First-principles data

Within PET-MAD-S 1.6 (machine-learned potential), Au_{Ag} in AgAl3 (C2/m) (1-in-9 replacement) is found to have a ΔE_sub of -0.51 eV.
Al substituting for Sn in SnSi6C (P1) (1 in 4) was studied in MACE-MPA-0 (machine-learned potential) (remark: doubtful), where its ΔE_sub equals -0.20 eV.
Within PBE, Sb_{Sn} (3-fold site) in Ge2Si3C3Sn2 (P3m1) (1-in-6 replacement) is found to have a ΔE_sub of 1.40 eV.
Within PBEsol, Ti_{Ta} in MgTa2O6 (P4_2/mnm) (1-in-8 replacement) is found to have a ΔE_sub of 1.93 eV.
As_{O} (site 4 of 10) in LaYGeO5 (Pc) (1-in-20 replacement) was studied in PBE, where its ΔE_sub equals 5.48 eV.
Sn substituting for Sb in FeSb3 (Im-3) (1 in 24) was studied in MACE-MPA-0 (machine-learned potential), where its ΔE_sub equals 0.27 eV.
Within PBEsol, Si_{Ge} (site 1 of 2) in ST12 Ge (1-in-24 replacement) (remark: doubtful) is found to have a ΔE_sub of 0.21 eV.
Within r2SCAN, P_{N} (site 2 of 3) in HfTiNbN3 (C2) (1-in-15 replacement) is found to have a ΔE_sub of 3.40 eV.
Te_{I} in BiSeI (Pnma) (1-in-8 replacement) was studied in LDA, where its ΔE_sub equals 1.96 eV.
Sb substituting for Pb in Ba2HfPbO6 (P4/mmm) (1 in 4) was studied in PBE, where its ΔE_sub equals -1.84 eV.
Hg substituting for Ga (site 2 of 5) in Ga5Al3N8 (P3m1) (1 in 15) was studied in LDA (remark: doubtful: it includes the strain energy of another functional's geometry), where its ΔE_sub equals 5.09 eV.
Within PBE, Ge_{P} (next to 1 Al and 3 Ga) in GaAlP2 (R3m) (1-in-14 replacement) (remark: doubtful: it includes the strain energy of another functional's geometry) is found to have a ΔE_sub of 1.95 eV.
Si_{C} (site 1 of 2) in HfMoC (P31m) (1-in-9 replacement) was studied in vdW-DF (remark: doubtful: it includes the strain energy of another functional's geometry), where its ΔE_sub equals 2.62 eV.
Within SevenNet-0+D3(BJ) (machine-learned potential), Sn_{Sb} (site 2 of 4) in Sb4S5Se (P1) (1-in-12 replacement) is found to have a ΔE_sub of -0.39 eV.
Within r2SCAN, F_{O} in LiCrO2 (C2/m) (1-in-16 replacement) (remark: doubtful: it includes the strain energy of another functional's geometry) is found to have a ΔE_sub of 1.27 eV.
Within PBE, P_{Se} in PdTeSe (P3m1) (1-in-9 replacement) is found to have a ΔE_sub of 0.59 eV.
Ni_{Ti} in tetragonal SrTiO3 (I4/mcm) (1-in-8 replacement) was studied in WC, where its ΔE_sub equals 8.27 eV.
Within r2SCAN+D3(BJ), P_{S} (site 2 of 3) in TiS3 (P2_1/m) (1-in-24 replacement) is found to have a ΔE_sub of 2.40 eV.
Y substituting for Hf in HfSnO4 (Cmmm) (1 in 4) was studied in MACE-MPA-0 (machine-learned potential), where its ΔE_sub equals 2.36 eV.
Within PET-OMat-S (machine-learned potential), Si_{C} in diamond (C) (1-in-54 replacement) is found to have a ΔE_sub of 4.28 eV.
P substituting for Ge in Si2GeSn (P3m1) (1 in 9) was studied in PBEsol, where its ΔE_sub equals -0.12 eV.
Within PBEsol, Bi_{Sn} (site 2 of 2) in SnO2 (Cmmm) (+1% (110) epitaxial strain, dopant fraction 1/8) is found to have a ΔE_sub of 2.60 eV.
Within LDA, Cd substituting for Sc in a sheet of ScBiSb2Se6 (1 in 4) (remark: doubtful: it includes the strain energy of another functional's geometry) is found to have a ΔE_sub of 3.73 eV.
Within r2SCAN, Au_{Co} in La2FeCoSi2 (P-4m2) (1-in-4 replacement) (remark: doubtful: it includes the strain energy of another functional's geometry) is found to have a ΔE_sub of 0.50 eV.
Cl substituting for O (next to 2 Ge and 1 Sn) in GeSnO4 (Cmmm) (1 in 16) was studied in PBE+D3(BJ) (remark: doubtful: it includes the strain energy of another functional's geometry), where its ΔE_sub equals 3.08 eV.
S substituting for C in TiAlC2 (R-3m) (1 in 14) was studied in MACE-MPA-0 (machine-learned potential), where its ΔE_sub equals -1.70 eV.
Mg substituting for In (next to 12 In) in AuAg4In3 (P-6m2) (1 in 12) was studied in MACE-MPA-0 (machine-learned potential), where its ΔE_sub equals -0.36 eV.
Cu_{Mg} in Mg2CdZnO4 (P4/mmm) (1-in-8 replacement) was studied in PET-OMat-S (machine-learned potential), where its ΔE_sub equals 4.78 eV.
Cd_{Sc} (site 1 of 2) in Sc2TaNbO8 (P2) (1-in-4 replacement) was studied in PBE (remark: doubtful: it includes the strain energy of another functional's geometry), where its ΔE_sub equals 8.16 eV.
I_{Se} in MoTaS3Se (P3m1) (1-in-4 replacement) was studied in MACE-MPA-0 (machine-learned potential) (remark: doubtful: it includes the strain energy of another functional's geometry), where its ΔE_sub equals 1.49 eV.
Within PBE+D3(BJ), I_{Te} in WSTe (P-3m1) (-2.25% biaxial strain in the (0001) plane (indexed on the ordered cell), 1 in 8) is found to have a ΔE_sub of 1.07 eV.
In_{Al} (site 4 of 5) in GaAl5As6 (P3m1) (1-in-15 replacement) was studied in PBE, where its ΔE_sub equals 0.55 eV.